Calculated properties

Pt2Ni3Al5 (P2/m), (110) surface, 5.4 Å film by r2SCAN => avg. NN distance r_NN 2.400 angstrom, film thickness t from the outermost nuclear positions 4.449 angstrom, shortest interatomic distance 2.302 angstrom
Nb7C3N4 (P-6m2, #187), substitutional B on the C site (site 2 of 2), 11.1% B by r2SCAN => DOS near E_F (about ±0.4 eV) 0.479 states/eV per atom
CaSn2Te3 (P-3m1, #164), (10-10) facet, 11.6 Å film by TASK => E_vac − E_CBM 3.6 eV
LaPdAs (P63/mmc), (11-20) surface, 6.5 Å film by PBEsol => workfunction 3.7 eV
Rb4OBr2 (I4/mmm), (100) surface, 5.4 Å film by HSE06 => avg. NN distance r_NN 2.883 angstrom, film thickness t from the outermost nuclear positions 3.226 angstrom, shortest interatomic distance 2.591 angstrom
CuAu-type NbIr, substitutional Zr on the Ir site, 1 in 16 by HSE06 => substitution energy E_sub 1.3 eV
Mg2Pd3Sn2 (R3m, #160), neutral Mg antisite on the Pd site (site 1 of 3), 28-atom cell by PBEsol => DOS near E_F (about ±0.4 eV) 0.379 states/eV per atom
LaCo2Zn5 (Immm, #71) by HSE12s => DOS near E_F (about ±0.2 eV) 0.404 states/eV per atom
Hf3GaN (Cmcm) by r2SCAN => lattice parameter along the a axis 3.341 angstrom, b lattice parameter 11.23 angstrom, c-axis lattice parameter 8.703 angstrom
TaWS3Se, neutral vacant S site (site 2 of 3) in a sheet, 36-atom cell by r2SCAN => DOS near E_F (about ±0.4 eV) 0.309 states/eV per atom
MnCuGa (P-62m, #189) by r2SCAN => lattice parameter along the a axis 7.070 angstrom, c-axis lattice parameter 2.817 angstrom, volumetric mass density 7.689 g/cm3, avg. NN distance r_NN 2.534 angstrom, shortest interatomic distance 2.490 angstrom
SrCa3Cd4P6 (Cm, #8) by PBEsol+D3(BJ) (remark: doubtful: it includes the strain energy of another functional's geometry) => ΔH_f -0.8 eV per atom
In4AlP4As (I-4m2, #119), (100) facet, 8.3 Å film by HSE06 => computed VBM–CBM gap 1.8 eV
Zr3Ru2Si4 (C2/m, #12), (010) facet, 6.0 Å film by HSE12 => DOS near E_F (about ±0.2 eV) 0.414 states/eV per atom
TiAuCuIn (F-43m, #216) by PBEsol => ΔH_f -0.2 eV per atom
Ca2MgIn6 (P-3m1, #164), (11-20) facet, 9.6 Å film by HSE12s => DOS near E_F (about ±0.2 eV) 0.485 states/eV per atom